magnesium hafnium titanium nitride Mg₃Hf₂TiN₆ (C2/m, monoclinic) | MACE-MPA-0 (machine-learned potential) | energy of formation: -1.46 eV per atom
rubidium gold telluride RbAuTe (P6₃/mmc, hexagonal) | DFT-HSE06 (remark: doubtful: it includes the strain energy of another functional's geometry) | energy of formation: -0.74 eV per atom
silver aluminum telluride Ag₂AlTe₃ (Cc, monoclinic) | PET-OMat-S (machine-learned potential) | energy of formation: -0.23 eV per atom
TaSiTe (P4/nmm, tetragonal), sheet, 1-layer slab | optB88-vdW (remark: doubtful: it includes the strain energy of another functional's geometry) | energy of formation: -0.23 eV per atom